According to PBE+D3(BJ), WNbS<sub>2</sub>Se<sub>2</sub> (space group Pm) has a DOS within ~0.2 eV of E<sub>F</sub> of 0.404 states/eV per atom.
According to PBEsol, a (001) slab of ε-FeSi-type NiSi (6.7 Å film) has a DOS within ~0.2 eV of E<sub>F</sub> of 0.375 states/eV per atom.
According to PBE, a (100) slab of W-Re compound W<sub>4</sub>Re (space group C2/m) (6.5 Å film) has a DOS within ~0.2 eV of E<sub>F</sub> of 1.133 states/eV per atom.
According to LDA, ordered Sn<sub>0.25</sub>Si<sub>0.25</sub>Ge<sub>0.5</sub> (space group P3m1) has a DOS within ~0.2 eV of E<sub>F</sub> of 0.063 states/eV per atom.
According to PBE, a (110) slab of K-Tl-Bi compound KTl<sub>2</sub>Bi (space group Fm-3m) (5.8 Å film) (remark: doubtful) has a DOS within ~0.2 eV of E<sub>F</sub> of 0.225 states/eV per atom.
According to WC, a (001) slab of rock-salt HfC (space group Fm-3m) (11.6 Å film) has a DOS within ~0.2 eV of E<sub>F</sub> of 0.148 states/eV per atom.
According to PBEsol, HfZrCO (space group R3m) has a DOS within ~0.2 eV of E<sub>F</sub> of 0.279 states/eV per atom and an average Fermi velocity of 6.885 10⁵ m/s.
At the PBE+D3(BJ) level, ZrSeTe (space group R3m) (remark: doubtful) shows a DOS within ~0.2 eV of E<sub>F</sub> of 0.291 states/eV per atom.
According to PBE, the (11-20) surface of MoSiC2 (space group P63mc) (7.8 Å film) has a DOS within ~0.2 eV of E<sub>F</sub> of 0.338 states/eV per atom.
According to PBEsol, the (11-20) surface of TaWC (space group P3m1) (6.1 Å film) has a DOS within ~0.2 eV of E<sub>F</sub> of 0.733 states/eV per atom.
At the LDA level, the (11-20) surface of VMoN2 (space group P-6m2) (7.1 Å film) shows a DOS within ~0.2 eV of E<sub>F</sub> of 0.612 states/eV per atom.
At the WC level, a (001) slab of rock-salt ZrN (space group Fm-3m) (11.5 Å film) shows a DOS within ~0.2 eV of E<sub>F</sub> of 0.339 states/eV per atom.
At the r2SCAN level, a slab model of the (010) surface of Ba<sub>3</sub>Al<sub>2</sub>Si<sub>2</sub> (barium aluminum silicide) (about 10 Å thick, with La for the outermost Ba) shows a DOS within ~0.2 eV of E<sub>F</sub> of 0.711 states/eV per atom.
At the PBEsol level, D022 Pd<sub>3</sub>Nb shows a DOS within ~0.2 eV of E<sub>F</sub> of 0.497 states/eV per atom and an average Fermi velocity of 4.439 10⁵ m/s.
According to PBEsol, a (110) slab of LaO (lanthanum oxide) (space group Fm-3m) (9.0 Å film) has a DOS within ~0.2 eV of E<sub>F</sub> of 0.687 states/eV per atom.
At the PBEsol level, a (100) slab of VO<sub>2</sub>(R) (4.5 Å film) shows a DOS within ~0.2 eV of E<sub>F</sub> of 0.395 states/eV per atom, a spin polarization near the Fermi level of 97.67 % and a max. atomic spin moment m<sub>s</sub> of 0.764 μ_B.
According to r2SCAN, a (11-20) slab of TaSi<sub>3</sub>C<sub>4</sub> (space group P3m1) (4.7 Å film) has a DOS within ~0.2 eV of E<sub>F</sub> of 0.175 states/eV per atom.
At the PBEsol level, the (111) surface of Ru (space group Fm-3m) (19.6 Å film) shows a DOS within ~0.2 eV of E<sub>F</sub> of 1.193 states/eV per atom.
According to PBEsol, the (110) surface of CoNiSnSi (space group P4mm) (6.8 Å film) has a DOS within ~0.2 eV of E<sub>F</sub> of 0.684 states/eV per atom.
According to PBE+D3(BJ), a sheet of HfZrVTe6 (space group Cm) (2 layers) has a DOS within ~0.2 eV of E<sub>F</sub> of 0.554 states/eV per atom, a spin polarization near the Fermi level of 55.33 % and a max. atomic spin moment m<sub>s</sub> of 1.495 μ_B.
At the PBE level, the (11-20) surface of Ga2CO (space group P3m1) (6.7 Å film) (remark: doubtful) shows a DOS within ~0.2 eV of E<sub>F</sub> of 0.084 states/eV per atom.
According to PBE, a (001) slab of orthorhombic PtSi (space group Pnma) (8.9 Å film) has a DOS within ~0.2 eV of E<sub>F</sub> of 0.423 states/eV per atom.
At the r2SCAN+rVV10 level, a 2D form of NbS<sub>2</sub> (niobium sulfide) (space group R-3m) (4 layers) shows a DOS within ~0.2 eV of E<sub>F</sub> of 0.547 states/eV per atom.
At the r2SCAN level, a (11-20) slab of Ta<sub>2</sub>BP (space group R-3m) (5.0 Å film) shows a DOS within ~0.2 eV of E<sub>F</sub> of 0.535 states/eV per atom.